Computed values

optB88-vdW//r²SCAN+rVV10 predicts that the reaction O-H* + Ru(dmpd)2 → O-Ru(dmpd)* + Hdmpd (Ru(dmpd)2 = bis(2,4-dimethylpentadienyl)ruthenium) on methylated a-SiO2 representing SiOCH, with surface densities of 2.8 nm⁻² for Si-CH3 and 1.4 nm⁻² for OH (in-plane cell area 1.45 nm²) (remark: r2SCAN+rVV10 missed its lab check on barriers; one patch of a glass that a learned potential made; the saddle may be that of another motion; the slab may have a lower form) has an energy barrier with respect to the adsorbed state of 1.32 eV and a transition-state energy relative to the separated reactants of 0.17 eV.

HSE06 (partly with r²SCAN force constants) + T-matrix and Boltzmann transport gives a vacancy on O's site in IGZO in R3m, no. 160 (1 × 10²⁰ cm⁻³ defects of charge +2 on oxygen sites surrounded by 3 Ga and 1 Zn, ordered structural model, phonon scattering by carriers ignored) (remark: the same calculation in r2SCAN missed its lab check on dopants that give free carriers; the defect's scattering is probably a little low; the change in the bonds probably reaches beyond the atoms calculated; the real, disordered material conducts heat much less well; a lower structure may have been missed; this charge state may not be the stable one) an average inverse relaxation time for phonon-defect scattering at 0.5 THz of 0.032 ns⁻¹, an average inverse relaxation time for phonon-defect scattering at 1 THz of 0.47 ns⁻¹, an average inverse relaxation time for phonon-defect scattering at 1.5 THz of 2.3 ns⁻¹, an average inverse relaxation time for phonon-defect scattering at 2 THz of 7.0 ns⁻¹, an average inverse relaxation time for phonon-defect scattering at 3 THz of 61 ns⁻¹ and an average inverse relaxation time for phonon-defect scattering at 4 THz of 75 ns⁻¹.

transition-state theory on r²SCAN+rVV10 gives the reaction HfCpCl3 → Hf(C5H5)Cl2* + Cl* (HfCpCl3 = trichloro(cyclopentadienyl)hafnium) at a full inhibitor layer of acetylacetone (enol) (bound by Hacac → C5H7O2* + ½ H2; 2.5 per nm²), less one molecule per cell, on bare Ru(0001) (1.57 nm² cell, gas at 10 Pa) (remark: not checked against measurements; an unconfirmed saddle; the inhibitors move aside, over an unknown barrier; the product can fall back, so it assumes a further step that takes 1 s; with estimated vibrations) a log10(r_net / s⁻¹) per site at 150 °C, competing reactions neglected of 4.1, a log10(r_net / s⁻¹) per site at 250 °C, competing reactions neglected of 3.6 and a log10(r_net / s⁻¹) per site at 350 °C, competing reactions neglected of 0.9.

PBEsol ΔSCF on r²SCAN+rVV10 geometries predicts that an O atom (in CO; bonded to C, and to 2 Mo of the surface; one of 2 alike) of the adsorbed product of the step Co(C5H5)(CO)* → Co(C5H5)* + CO* (earlier: CoCp(CO)2 dissociates at its bond to CO) on clean (110) surface of molybdenum (θ = 0.89 nm⁻²) (remark: not checked against measurements; the product may have lower forms) has a core-level O 1s binding-energy shift (relative to O bonded to C in gaseous CoCp(CO)2, after adding the adsorbate-free surface's work function) of -2.56 eV.

optB88-vdW//rev-vdW-DF2 gives CHC/Rh(111) (remark: the same calculation in rev-vdW-DF2 missed its lab check) a formation energy w.r.t. CH4(g) + H2(g) of 2.57 eV.

CCSD(T)//PBE0-D3(BJ) gives the gas-phase reaction CH3N(CH3)CH2CHCH2 → HN(CH3)2 + CH2CCH2 (remark: not checked against measurements) a Δ_rH(298 K) of 119.6 kJ mol⁻¹.

LC-ωPBE-D3(BJ)/SMD//B3LYP-D4 gives the aqueous cleavage of the Si-O bond of SiF3-OSi(CH3)3 (a cluster model of a silylated oxide or low-k film) by acid hydrolysis with H3O⁺ (3 further explicit waters, etchant at 1 mol/L, associative path) (remark: this method missed its lab check; the vibrations don't confirm a saddle) a Gibbs free energy of the fourth transition state (Si-O bond cleavage) relative to the separated reactants at 25 °C of 77.1 kJ mol⁻¹.

rev-vdW-DF2 predicts that Fe adsorbed on free-standing single-layer 2H-MoS2 (remark: such values missed their lab check) has a charge-state transition level (2+/1+) referenced to the VBM of -0.84 eV, a charge-state transition level (2+/1+) under the CBM of 2.57 eV, a vacuum-referenced (+2/+1) charge transition level of -7.00 eV, a charge-state transition level (1+/0) referenced to the VBM of 0.62 eV, a charge-state transition level (1+/0) under the CBM of 1.11 eV and a vacuum-referenced (+1/0) charge transition level of -5.54 eV.

HSE06 (relaxed in HSE06) predicts that an O vacancy in amorphous In-Ga oxide (In:Ga = 1:1) (180-atom sample no. 3) (remark: a learned potential made the glass; not checked against measurements; corrected for the glass's own relaxation) has a percolation threshold energy for long-range hopping above the most stable site, charge state +2 of 1.68 eV.

scalar-relativistic r²SCAN gives the P + La system (two neutral atoms in free space) (pair potential normalized to the Coulomb repulsion of the bare nuclei, lowest electronic state obtained) (remark: not checked against measurements) a Coulomb screening function at an internuclear distance of 0.25 Å of 0.178, a Coulomb screening function at an internuclear distance of 0.3 Å of 0.142, a Coulomb screening function at an internuclear distance of 0.35 Å of 0.112, a Coulomb screening function at an internuclear distance of 0.4 Å of 0.0891, a Coulomb screening function at an internuclear distance of 0.45 Å of 0.0726 and a Coulomb screening function at an internuclear distance of 0.5 Å of 0.0603.

HSE06+D3(BJ)//r²SCAN+rVV10 predicts that a 6-atom W cluster on Si(111), with one CH3 on each top Si atom (lowest form found, unreacted with the surface) (remark: the same calculation in r2SCAN+rVV10 missed its lab check; the program warned about an electronic state) has an energy released per atom on forming the adsorbed cluster from free gas-phase atoms (positive if exothermic) of 4.25 eV.

r²SCAN + SOC + Boltzmann transport with a constant mean free path gives Ca3Au in Pnma, no. 62 (r2SCAN cell and atomic positions, with b > a > c) (remark: not checked against measurements) a three-axis-averaged transverse orbital Δρ/ρ(0) at Bℓ = 100 T nm (ℓ the mean free path) of 5.7 %, a three-axis-averaged transverse orbital Δρ/ρ(0) at Bℓ = 1000 T nm (ℓ the mean free path) of 130 %, a longitudinal Lorentz-force magnetoresistance Δρ/ρ_0 (three-axis mean, B × mean free path = 100 T nm) of 2.3 % and a longitudinal Lorentz-force magnetoresistance Δρ/ρ_0 (three-axis mean, B × mean free path = 1000 T nm) of 29 %.

r2SCAN gives Si-site S at the commensurate WSi2(110)/TaN(0001) heterointerface, with tetragonal WSi2 and Ta-terminated TaN of WC type (one impurity atom per 0.71 nm², near-coincidence match of 4:9 surface cells, in-plane rotation 0.2°, misfit accommodated by straining TaN 3.1% and 2.3%) (remark: not checked against measurements; an idealized interface, with no sites tried inside the TaN; the host has moments that may be an artifact; the conductor would break within itself first) a fracture-surface segregation energy of a substitutional solute relative to bulk WSi2, solute on the WSi2 side (negative if bound) of -3.23 eV.

HSE06 predicts that Ag migration by the interstitial mechanism in alpha-Al2O3 in R-3c (path: the lowest for long-range travel, charge +2) (remark: a rival form or path lies close; the supercell may bias an open shell's anisotropy; not checked against measurements) has a biaxial strain sensitivity of the activation energy for migration, (001) plane, tension positive of 9 meV/%, a lowest (signed) strain coefficient of the migration energy among orientations, under uniaxial tension along [100] of -27 meV/% and an upper limit over orientations of the slope of hopping barrier versus tensile strain, uniaxial loading along [100] of 63 meV/%.

r²SCAN with HSE06 band edges gives a Li dopant on a Zr site (LiZr) in ferroelectric orthorhombic zirconium(IV) oxide (remark: a charge may not be stable; the host's gap may be too narrow; the carriers probably lie mostly on the host's atoms) a charge-state transition level (1+/0) referenced to the VBM of 0.95 eV, a charge-state transition level (1+/0) under the CBM of 4.54 eV, a charge-state transition level (0/1-) referenced to the VBM of 1.12 eV and a charge-state transition level (0/1-) under the CBM of 4.38 eV.

LDA gives Pca2₁ ZrO2 with 6.25% Sc on cation sites, compensated by vacancies on 1.56% of O sites ((001) film with ε_xx = ε_yy = +3% in the film plane, one Zr30Sc2O63 SQS supercell, all polar units switched together via the tetragonal phase) (remark: not checked against measurements; the tetragonal structure is no minimum here, so the path may pass by others) a ΔE(reversed − initial), same dopant site occupancy of 4.7 meV per formula unit and a P_s along c (ΔP/2) of 43.0 μC/cm2.

one-shot HSE06 on r²SCAN+rVV10 orbitals and geometries gives a polar o-phase (Pca21) Hf0.5Zr0.5O2 (101) film with 8 layers of metal ions and vacuum on both sides (polar axis [001], Hf planes alternating with Zr planes, adsorbed F⁻ (positive face) and H⁺ (negative face), each at a coverage of 1 per 37 Å²) (remark: not checked against measurements) a γ_surf (mean of both faces, relative to the crystal and free HF at 0 K) of 1.09 J/m2, a relative energy ΔE taking the bulk m-phase (P21/c) and isolated HF at 0 K as zero of 378.7 meV per cation, a parent-crystal ΔE vs. bulk monoclinic (P21/c) of 66.1 meV per cation and a HF adsorption energy per pair of charges placed on the faces, relative to the clean slab (negative if exothermic) of -3.283 eV.

rev-vdW-DF2 gives the reaction Co(EtCp)2(g) + Si2H6(g) → CoSi2(s) + 2 cyclo[C(CHCH3)CHCHCHCH](g) + 4 H2(g) (remark: this method missed its lab check, putting depositions too far uphill) a ΔE_elec of reaction of 0.12 eV, a ΔG at 200 °C with each gas at 1 bar of -2.63 eV, a ΔG at 300 °C with each gas at 1 bar of -3.11 eV and a ΔG at 400 °C with each gas at 1 bar of -3.61 eV.

B2GP-PLYP-D3(BJ)//ωB97X-D3(BJ) predicts that the gas-phase dissociative ionization e⁻ + CoCl2(NCMe) → CoCl(NCMe)⁺ + Cl + 2 e⁻ (NCMe: acetonitrile) (remark: not checked against measurements) has a reaction threshold energy from thermochemistry at 0 K of 10.53 eV.

LC-ωPBE-D3(BJ)/SMD//B3LYP-D4 predicts that Si–O bond cleavage in Si(OH)3-OSiH3 (SiO2 cluster model) by HF2⁻ and NH4⁺ in aqueous solution (3 more waters included explicitly, 1 mol dm⁻³ etchant with its components already associated, proceeds associatively) (remark: this method missed its lab check; in ωB97M-V/SMD it lies below a neighboring minimum, so is no barrier from that side) has a G(TS2) − G(separated reactants) for H transfer at 25 °C of 36.1 kJ mol⁻¹.

DD-PBE0 on HSE06 geometries gives a Fe dopant on a Hf site (FeHf) in monoclinic hafnium(IV) oxide (charge -2, spin 2, about C1 symmetry, nucleus: Hf with 7 O at 1.96 to 2.29 Å, 3.85 Å from the atom with the most spin) a local spin population from Voronoi analysis of 0.005 electrons.

rev-vdW-DF2 gives an ordered monolayer of the thiol C4H10S (R-SH → RS* + H*, R = butyl, H* on a surface anion) on clean anatase TiO2(101) surface (areal density 2.58 nm⁻², 1-molecule supercell) (remark: protons moved, so the layer isn't quite the equation's product) a count of tail torsion angles in the gauche state of 0 per cell, an average number of bonds to the surface of 1 per molecule and a S(molecule)–Ti(surface) bond length of 2.72 Å.

r²SCAN-D4//rev-vdW-DF2 gives solid Ga(C3H9As)Br3 (C3H9As has SMILES C[As](C)C) (molecular crystal, space group P21/m, 2 formula units per primitive cell) (remark: the same calculation in rev-vdW-DF2 missed its lab check on differences between like compounds) an energy of sublimation in the static-lattice approximation of 107.2 kJ mol⁻¹, a ΔH_subl at T = 298 K of 102.8 kJ mol⁻¹ and a D4 contribution to ΔE_sub (static) of 48.6 kJ mol⁻¹.

r2SCAN predicts that Cu substitution for Al at the (101)[010] symmetric tilt GB in CuAl2 (θ phase) (Γ = 1/0.92 nm⁻² (antisite atoms)) (remark: not checked against measurements; a lower structure of the clean boundary exists) has an embrittling potency per antisite atom in the Rice-Wang model, in the sign convention negative = embrittler and positive = cohesion enhancer, for the most stable site on either fracture surface of 0.48 eV, a work-of-separation change per unit area with the antisite atom at its lowest-energy site on either fracture surface of 0.08 J/m2 and an antisite free-surface segregation energy, preferred site on either fracture surface vs bulk CuAl2 substitutional site (negative if favourable) of -0.06 eV.